With WC, we obtain for Cu2PbPAs (space group P4mm, tetragonal) a mean density of states in a window of roughly ±0.2 eV centred on EF of 0.341 states/eV per atom.